First-principles data

Compound; Case; Theory; Result
second intermediate in the aqueous oxidation of the Si-Ge bond of Si(OH)-Ge at a corner of a ten-atom cage cut from silicon and capped with H, as on a (111) face, with Si elsewhere (a cluster model of SiGe) by H2O2; "3 further explicit waters, etchant at 1 mol/L, multistep oxidation; at this point: adduct"; ωB97M-V/SMD//B3LYP-D4; "Si-Ge Wiberg bond order (bond to the leaving group) 0.72; IAO-derived charge of the silicon center 0.72 e; IAO-derived partial atomic charge on the Ge being displaced -0.06 e"
aqueous-phase intermediate of the oxidation of Si(OH)₂F-GeH₃, a SiGe cluster model, at its Si-Ge bond by H₂O₂; "3 further explicit waters, etchant at 1 mol/L, multistep oxidation; at this point: adduct"; ωB97M-V/SMD//B3LYP-D4; "Si-Ge Wiberg bond order (bond to the leaving group) 0.83; IAO-derived charge of the silicon center 1.59 e; IAO-derived partial atomic charge on the Ge being displaced 0.11 e"
transition state 2 for aqueous-phase rupture of the Si–Ge bond by HF plus H₃O⁺ in a Si(OH)₃-GeH₃ cluster representing SiGe; "3 further explicit waters, etchant at 1 mol/L, its parts already together, associative path; at this point: Si-Ge breaks"; ωB97M-V/SMD//B3LYP-D4; "Si-Ge Wiberg bond order (bond to the leaving group) 0.22; IAO-derived charge of the silicon center 1.94 e; IAO-derived partial atomic charge on the Ge being displaced -0.35 e"
transition state in the aqueous oxidation of the Si-Ge bond of SiH3-GeH3 (a cluster model of SiGe) by H2O2 with HCl; "3 further explicit waters, etchant at 1 mol/L, its parts already together, one-step oxidation; at this point: Si-O forms, Ge-O forms, Si-Ge breaks, O-O breaks and 2 H transfers"; ωB97M-V/SMD//B3LYP-D4; "Si-Ge Wiberg bond order (bond to the leaving group) 0.81; IAO-derived charge of the silicon center 0.61 e; IAO-derived partial atomic charge on the Ge being displaced 0.18 e; bond order (Wiberg) of the nascent Si–O bond 0.35"
the intermediate in the aqueous oxidation of the Si-Ge bond of SiH2(OH)-GeH3 (a cluster model of SiGe) by H2O2 with HF; "3 further explicit waters, etchant at 1 mol/L, its parts already together, multistep oxidation; at this point: adduct"; ωB97M-V/SMD//B3LYP-D4; "Si-Ge Wiberg bond order (bond to the leaving group) 0.96; IAO-derived charge of the silicon center 0.85 e; IAO-derived partial atomic charge on the Ge being displaced 0.21 e"
the second transition state in the aqueous cleavage of the Si-Ge bond of Si(OH)3-Ge(SiH3)3 (a cluster model of SiGe) by OH⁻; "3 further explicit waters, etchant at 1 mol/L, associative path; at this point: Si-Ge breaks"; ωB97M-V/SMD//B3LYP-D4; "Si-Ge Wiberg bond order (bond to the leaving group) 0.43; IAO-derived charge of the silicon center 1.77 e; IAO-derived partial atomic charge on the Ge being displaced -0.48 e"
the second transition state in the aqueous cleavage of the Si-Ge bond of SiH2(GeH3)-GeH3 (a cluster model of SiGe) by OH⁻; "6 further explicit waters, etchant at 1 mol/L, associative path; at this point: Si-Ge breaks"; ωB97M-V/SMD//B3LYP-D4; "Si-Ge Wiberg bond order (bond to the leaving group) 0.72; IAO-derived charge of the silicon center 0.66 e; IAO-derived partial atomic charge on the Ge being displaced 0.00 e"
the first intermediate in the aqueous cleavage of the Si-Ge bond of Si(GeH3)(OH)2-GeH3 (a cluster model of SiGe) by F⁻; "6 further explicit waters, etchant at 1 mol/L, associative path; at this point: adduct"; ωB97M-V/SMD//B3LYP-D4; "Si-Ge Wiberg bond order (bond to the leaving group) 0.85; IAO-derived charge of the silicon center 1.30 e; IAO-derived partial atomic charge on the Ge being displaced 0.11 e; WBI of the newly formed Si–F bond 0.41"
second transition state in the aqueous oxidation of the Si-Ge bond of Si(OH)3-GeH3 (a cluster model of SiGe) by peracetic acid with HF; "3 further explicit waters, etchant at 1 mol/L, its parts already together, multistep oxidation; at this point: Ge-O forms, Si-Ge breaks and O-O breaks"; ωB97M-V/SMD//B3LYP-D4; "Si-Ge Wiberg bond order (bond to the leaving group) 0.68; IAO-derived charge of the silicon center 1.62 e; IAO-derived partial atomic charge on the Ge being displaced 0.14 e"